Task: estimate the r2SCAN + spin-orbit coupling result for holes in RbZn$_2$(BO$_3$)Cl$_2$ in R32, No. 155.
Answer: Seebeck coefficient at 900 K (doping 1e+18 per cm³) 759 μV/K, Seebeck coefficient at 900 K (doping 1e+19 per cm³) 561 μV/K, Seebeck coefficient at 900 K (doping 1e+20 per cm³) 362 μV/K and Seebeck coefficient at 900 K (doping 1e+21 per cm³) 162 μV/K

Q: What does r2SCAN + spin-orbit coupling give for holes in AgZnF3 in Pm-3m?
A: The Seebeck coefficient at 900 K (doping 1e+18 per cm³) is 835 μV/K, the Seebeck coefficient at 900 K (doping 1e+19 per cm³) is 636 μV/K, the Seebeck coefficient at 900 K (doping 1e+20 per cm³) is 438 μV/K and the Seebeck coefficient at 900 K (doping 1e+21 per cm³) is 243 μV/K.

Task: estimate the r2SCAN + spin-orbit coupling result for holes in In$_2$ZrBr$_6$ in P4/mnc, No. 128.
Answer: Seebeck coefficient at 900 K (doping 1e+18 per cm³) 730 μV/K, Seebeck coefficient at 900 K (doping 1e+19 per cm³) 532 μV/K, Seebeck coefficient at 900 K (doping 1e+20 per cm³) 335 μV/K and Seebeck coefficient at 900 K (doping 1e+21 per cm³) 147 μV/K

Task: estimate the HSE06 + spin-orbit coupling result for CB electrons in InSiP$_3$ in Pnma, No. 62.
Answer: Seebeck coefficient at 900 K (doping 1e+18 per cm³) -90 μV/K, Seebeck coefficient at 900 K (doping 1e+19 per cm³) -340 μV/K, Seebeck coefficient at 900 K (doping 1e+20 per cm³) -267 μV/K and Seebeck coefficient at 900 K (doping 1e+21 per cm³) -106 μV/K

Task: estimate the HSE06 + spin-orbit coupling result for holes in scheelite-type calcium wolframate.
Answer: Seebeck coefficient at 900 K (doping 1e+18 per cm³) 849 μV/K, Seebeck coefficient at 900 K (doping 1e+19 per cm³) 650 μV/K, Seebeck coefficient at 900 K (doping 1e+20 per cm³) 452 μV/K and Seebeck coefficient at 900 K (doping 1e+21 per cm³) 256 μV/K

Q: What does HSE06 + spin-orbit coupling give for holes in Ba$_2$Al$_2$O$_5$ in Imma, No. 74?
A: The Seebeck coefficient at 900 K (doping 1e+18 per cm³) is 817 μV/K, the Seebeck coefficient at 900 K (doping 1e+19 per cm³) is 618 μV/K, the Seebeck coefficient at 900 K (doping 1e+20 per cm³) is 420 μV/K and the Seebeck coefficient at 900 K (doping 1e+21 per cm³) is 223 μV/K.

Q: What does r2SCAN + spin-orbit coupling give for holes in BaB$_6$ (barium boride) in Pm$\bar{3}$m, No. 221 (remark: The undoped crystal's own electrons and holes change the coefficient by 10 μV/K or more up to 10¹⁹ per cm³ at 300 K, up to 10²⁰ at 600 K and up to 10²⁰ at 900 K, and the second set's often at heavier doping and lower temperature too. Those values, of which some even have their sign reversed, hang on the gap, and on giving electrons and holes the same relaxation time. r2SCAN usually makes a gap too narrow. HSE06 gives these bands a gap of 0.40 eV)?
A: The Seebeck coefficient at 900 K (doping 1e+18 per cm³) is -10 μV/K, the Seebeck coefficient at 900 K (doping 1e+19 per cm³) is 1 μV/K, the Seebeck coefficient at 900 K (doping 1e+20 per cm³) is 92 μV/K and the Seebeck coefficient at 900 K (doping 1e+21 per cm³) is 122 μV/K.

Task: estimate the r2SCAN + spin-orbit coupling result for holes in zircon lutetium vanadate (remark: The holes are so heavy that they may hop rather than move in bands, which the calculation assumes).
Answer: Seebeck coefficient at 900 K (doping 1e+18 per cm³) 922 μV/K, Seebeck coefficient at 900 K (doping 1e+19 per cm³) 724 μV/K, Seebeck coefficient at 900 K (doping 1e+20 per cm³) 526 μV/K and Seebeck coefficient at 900 K (doping 1e+21 per cm³) 328 μV/K

Q: What does HSE06 + spin-orbit coupling give for CB electrons in Au$_2$SnF$_8$ in P$\bar{1}$, No. 2?
A: The Seebeck coefficient at 900 K (doping 1e+18 per cm³) is -812 μV/K, the Seebeck coefficient at 900 K (doping 1e+19 per cm³) is -614 μV/K, the Seebeck coefficient at 900 K (doping 1e+20 per cm³) is -415 μV/K and the Seebeck coefficient at 900 K (doping 1e+21 per cm³) is -211 μV/K.

Task: estimate the HSE06 + spin-orbit coupling result for electrons in Sc2(CO3)3 in I213 (remark: The electrons are so heavy that they may hop rather than move in bands, which the calculation assumes).
Answer: Seebeck coefficient at 900 K (doping 1e+18 per cm³) -870 μV/K, Seebeck coefficient at 900 K (doping 1e+19 per cm³) -671 μV/K, Seebeck coefficient at 900 K (doping 1e+20 per cm³) -473 μV/K and Seebeck coefficient at 900 K (doping 1e+21 per cm³) -274 μV/K

Q: What does r2SCAN + spin-orbit coupling give for electrons in grumiplucite (Bi2HgS4) in C2/m (remark: The undoped crystal's own electrons and holes change the coefficient by 10 μV/K or more up to 10¹⁸ per cm³ at 900 K, and the second set's often at heavier doping and lower temperature too. Those values hang on the gap, and on giving electrons and holes the same relaxation time. r2SCAN usually makes a gap too narrow. HSE06 gives these bands a gap of 1.35 eV)?
A: The Seebeck coefficient at 900 K (doping 1e+18 per cm³) is -529 μV/K, the Seebeck coefficient at 900 K (doping 1e+19 per cm³) is -352 μV/K, the Seebeck coefficient at 900 K (doping 1e+20 per cm³) is -177 μV/K and the Seebeck coefficient at 900 K (doping 1e+21 per cm³) is -48 μV/K.

Task: estimate the HSE06 + spin-orbit coupling result for CB electrons in alpha-potassium acid fluoride in I4/mcm, No. 140.
Answer: Seebeck coefficient at 900 K (doping 1e+18 per cm³) -563 μV/K, Seebeck coefficient at 900 K (doping 1e+19 per cm³) -366 μV/K and Seebeck coefficient at 900 K (doping 1e+20 per cm³) -180 μV/K

Q: What does HSE06 + spin-orbit coupling give for holes in CdGaSbSe in R3m?
A: The Seebeck coefficient at 900 K (doping 1e+18 per cm³) is 484 μV/K, the Seebeck coefficient at 900 K (doping 1e+19 per cm³) is 319 μV/K and the Seebeck coefficient at 900 K (doping 1e+20 per cm³) is 160 μV/K.

Q: What does r2SCAN + spin-orbit coupling give for CB electrons in As$_2$Se$_3$ (diarsenic triselenide) in P$\bar{3}$m1, No. 164 (remark: The undoped crystal's own electrons and holes change the coefficient by 10 μV/K or more up to 10¹⁸ per cm³ at 600 K and up to 10¹⁹ at 900 K, and the second set's often at heavier doping and lower temperature too. Those values hang on the gap, and on giving electrons and holes the same relaxation time. r2SCAN usually makes a gap too narrow. HSE06 gives these bands a gap of 0.83 eV)?
A: The Seebeck coefficient at 900 K (doping 1e+18 per cm³) is -169 μV/K, the Seebeck coefficient at 900 K (doping 1e+19 per cm³) is -357 μV/K, the Seebeck coefficient at 900 K (doping 1e+20 per cm³) is -239 μV/K and the Seebeck coefficient at 900 K (doping 1e+21 per cm³) is -119 μV/K.

Task: estimate the r2SCAN + spin-orbit coupling result for CB electrons in Sr$_5$Bi$_2$O$_2$ in P4/mmm, No. 123 (remark: The undoped crystal's own electrons and holes change the coefficient by 10 μV/K or more up to 10¹⁸ per cm³ at 600 K and up to 10¹⁹ at 900 K, and the second set's often at heavier doping and lower temperature too. Those values hang on the gap, and on giving electrons and holes the same relaxation time. r2SCAN usually makes a gap too narrow. HSE06 gives these bands a gap of 0.63 eV).
Answer: Seebeck coefficient at 900 K (doping 1e+18 per cm³) -159 μV/K, Seebeck coefficient at 900 K (doping 1e+19 per cm³) -289 μV/K and Seebeck coefficient at 900 K (doping 1e+20 per cm³) -133 μV/K

Task: estimate the HSE result for holes in the valence band of TbCl2F in C2/c.
Answer: Seebeck coefficient at 900 K (doping 1e+18 per cm³) 812 μV/K, Seebeck coefficient at 900 K (doping 1e+19 per cm³) 614 μV/K, Seebeck coefficient at 900 K (doping 1e+20 per cm³) 416 μV/K and Seebeck coefficient at 900 K (doping 1e+21 per cm³) 221 μV/K